Computed values

compound & space group & functional & remark & result \\
\hline
PbSi4C5 & R3m & PET-OMat-S+D3(BJ) (machine-learned potential) & - & G$_{Hill}$ 135.1 GPa; aggregate Young's modulus Y (VRH) 323.6 GPa; elastic stiffness coefficient c$_{11}$ 382.4 GPa; elastic stiffness coefficient c$_{12}$ 75.45 GPa; elastic stiffness coefficient c$_{13}$ 59.27 GPa; elastic stiffness coefficient c$_{33}$ 454.9 GPa \\
rhombohedral Cd$_7$Se$_5$Te$_2$ & R-3m & PET-MAD-S 1.6 (machine-learned potential) & - & G$_{Hill}$ 28.36 GPa; aggregate Young's modulus Y (VRH) 73.37 GPa; elastic stiffness coefficient c$_{11}$ 95.13 GPa; elastic stiffness coefficient c$_{12}$ 40.20 GPa; elastic stiffness coefficient c$_{13}$ 42.09 GPa; elastic stiffness coefficient c$_{33}$ 94.40 GPa \\
orthorhombic AgIrCa & Imma & PET-OMAD-S (machine-learned potential) & - & G$_{Hill}$ 48.48 GPa; aggregate Young's modulus Y (VRH) 128.0 GPa; ν$_{VRH}$ 0.320; longitudinal acoustic velocity (polycrystalline average) 4.277 km s⁻¹; v$_t$ (polycrystal) 2.200 km s⁻¹; Θ$_D$ (elastic) 275.9 K \\
cubic SrBa$_2$SeO$_6$ & Fm-3m & r2SCAN meta-GGA & - & G$_{Hill}$ 59.80 GPa; aggregate Young's modulus Y (VRH) 153.4 GPa; elastic stiffness coefficient c$_{11}$ 235.0 GPa; elastic stiffness coefficient c$_{12}$ 58.62 GPa; elastic stiffness coefficient c$_{44}$ 45.89 GPa \\
trigonal AlZnAu$_2$Li & P3m1 & SevenNet-0 (machine-learned potential) & - & G$_{Hill}$ 13.07 GPa; aggregate Young's modulus Y (VRH) 36.95 GPa; elastic stiffness coefficient c$_{11}$ 84.69 GPa; elastic stiffness coefficient c$_{12}$ 54.77 GPa; elastic stiffness coefficient c$_{13}$ 59.18 GPa; elastic stiffness coefficient c$_{33}$ 156.6 GPa \\
monoclinic BiIn$_2$SbS$_4$ & P2/m & DFT (PBEsol) & - & G$_{Hill}$ 24.57 GPa; aggregate Young's modulus Y (VRH) 62.77 GPa; ν$_{VRH}$ 0.278; longitudinal acoustic velocity (polycrystalline average) 3.674 km s⁻¹; v$_t$ (polycrystal) 2.038 km s⁻¹; Θ$_D$ (elastic) 233.8 K \\
Sc2VZnN & P4/mmm & PET-OMat-S (machine-learned potential) & - & G$_{Hill}$ 77.15 GPa; aggregate Young's modulus Y (VRH) 190.8 GPa; elastic stiffness coefficient c$_{11}$ 226.5 GPa; elastic stiffness coefficient c$_{12}$ 31.00 GPa; elastic stiffness coefficient c$_{13}$ 78.10 GPa; elastic stiffness coefficient c$_{33}$ 277.7 GPa \\
tetragonal InLi$_5$F$_8$ & I-4m2 & DFT (PBEsol) & - & G$_{Hill}$ 33.97 GPa; aggregate Young's modulus Y (VRH) 88.91 GPa; ν$_{VRH}$ 0.309; longitudinal acoustic velocity (polycrystalline average) 5.717 km s⁻¹; v$_t$ (polycrystal) 3.006 km s⁻¹ \\
tetragonal LiEuSF & P4/nmm & DFT (PBEsol) & - & G$_{Hill}$ 37.01 GPa; aggregate Young's modulus Y (VRH) 91.18 GPa; elastic stiffness coefficient c$_{11}$ 113.8 GPa; elastic stiffness coefficient c$_{12}$ 24.59 GPa; elastic stiffness coefficient c$_{13}$ 37.29 GPa; elastic stiffness coefficient c$_{33}$ 85.94 GPa \\
trigonal Al$_3$PtTi$_2$ & P3m1 & EAM (force field) & doubtful: it relaxed to a cell whose proportions differ from the given one's by over 8% & G$_{Hill}$ 33.05 GPa; aggregate Young's modulus Y (VRH) 89.13 GPa; elastic stiffness coefficient c$_{11}$ 170.6 GPa; elastic stiffness coefficient c$_{12}$ 88.74 GPa; elastic stiffness coefficient c$_{13}$ 63.26 GPa; elastic stiffness coefficient c$_{33}$ 127.9 GPa \\
MgCd2ZnO4 & Pm & PBE0-1/3 & - & G$_{Hill}$ 33.60 GPa; aggregate Young's modulus Y (VRH) 92.42 GPa; ν$_{VRH}$ 0.375; longitudinal acoustic velocity (polycrystalline average) 5.435 km s⁻¹; v$_t$ (polycrystal) 2.427 km s⁻¹; Θ$_D$ (elastic) 340.1 K \\
L12 ZrRh3 & Pm-3m & PET-OMAD-S (machine-learned potential) & - & G$_{Hill}$ 103.9 GPa; aggregate Young's modulus Y (VRH) 268.0 GPa; elastic stiffness coefficient c$_{11}$ 305.8 GPa; elastic stiffness coefficient c$_{12}$ 165.6 GPa; elastic stiffness coefficient c$_{44}$ 135.2 GPa; ν$_{VRH}$ 0.290 \\
monoclinic Sc$_2$H$_2$O$_2$SeS & Pm & DFT (PBEsol) & - & G$_{Hill}$ 21.17 GPa; aggregate Young's modulus Y (VRH) 56.67 GPa; ν$_{VRH}$ 0.338; longitudinal acoustic velocity (polycrystalline average) 5.128 km s⁻¹; v$_t$ (polycrystal) 2.536 km s⁻¹ \\
monoclinic ordered Mg$_{0.5}$Cd$_{0.25}$Hg$_{0.25}$Te & Pm & MACE-MPA-0 (machine-learned potential) & - & G$_{Hill}$ 8.99 GPa; aggregate Young's modulus Y (VRH) 23.39 GPa; highest Γ-point phonon frequency of the simulation cell 238.5 1/cm; E$_{mix}$ (ref. MgCdTe$_2$ and MgHgTe$_2$, both Amm2) -1.165 meV atom⁻¹; ν$_{VRH}$ 0.301; longitudinal acoustic velocity (polycrystalline average) 2.533 km s⁻¹ \\
rhombohedral ordered Ga$_{0.8}$Al$_{0.2}$Sb & R3m & DFT (PBEsol) & - & G$_{Hill}$ 30.84 GPa; aggregate Young's modulus Y (VRH) 77.27 GPa; elastic stiffness coefficient c$_{11}$ 98.32 GPa; elastic stiffness coefficient c$_{12}$ 31.66 GPa; elastic stiffness coefficient c$_{13}$ 25.97 GPa \\
tetragonal Si$_3$GeSn$_2$ & I-4m2 & PET-OMat-S (machine-learned potential) & - & G$_{Hill}$ 38.29 GPa; aggregate Young's modulus Y (VRH) 93.95 GPa; elastic stiffness coefficient c$_{11}$ 112.5 GPa; elastic stiffness coefficient c$_{12}$ 20.23 GPa; elastic stiffness coefficient c$_{13}$ 39.06 GPa; elastic stiffness coefficient c$_{33}$ 93.92 GPa \\